Simulation summary

| Compound | Symmetry | System | Method | Remark | Substitution energy [eV] |
|---|---|---|---|---|---|
| In6Te2Se3S | P3m1 | Pb substituting for In (site 6 of 6), 1 in 18 | HSE06+D3(BJ) | doubtful: it includes the strain energy of another functional's geometry | 1.44 |
| Ba3 Mg1 O1 | Pm$\bar{3}$m | Li$_{\mathrm{Mg}}$ center, site fraction 1/8 | HSE | doubtful: it includes the strain energy of another functional's geometry | 0.24 |
| Cr3Si-type Nb$_{3}$Si | - | Cr$_{\mathrm{Si}}$ center, site fraction 1/8 | GGA-PBEsol | - | 1.59 |
| L12 NbRu$_{3}$ | - | Ir$_{\mathrm{Ru}}$ center, site fraction 1/24 | OFR2 | doubtful: it includes the strain energy of another functional's geometry | -0.80 |
| As2 Na2 Ra1 | I4/mmm | Sn$_{\mathrm{As}}$ center, site fraction 1/18 | TM | doubtful: it includes the strain energy of another functional's geometry | 0.98 |
| Al1 As2 Ga4 P3 | R3m | Cd$_{\mathrm{Ga}}$ center (site 1 of 4), site fraction 1/16 | GGA-PBEsol | - | 1.32 |
| Pt1 Te4 Ti1 | P$\bar{3}$m1 | Sb$_{\mathrm{Te}}$ center (next to 3 Ti), site fraction 1/16 | r²SCAN | doubtful: it includes the strain energy of another functional's geometry | 0.95 |
| B8 AlAs | - | O$_{\mathrm{As}}$ center, site fraction 1/18 | SevenNet-0 (machine-learned potential) | - | -3.68 |
| Ge2 Si3 Sn2 | Cm | Ga$_{\mathrm{Si}}$ center (site 4 of 6), site fraction 1/18 | r²SCAN | - | -0.09 |
| La2 Mg1 Pt3 Zn4 | C222 | Ag$_{\mathrm{Zn}}$ center (site 1 of 3), site fraction 1/12 | r2SCAN+SOC | doubtful: it includes the strain energy of another functional's geometry | 0.63 |
| Ga4NAs2Sb | I-42m | Ge substituting for N, 1 in 4 | r²SCAN | - | 1.16 |
| Ta5B2Si | Fmmm | In substituting for Si, 1 in 4 | HSE | - | 3.65 |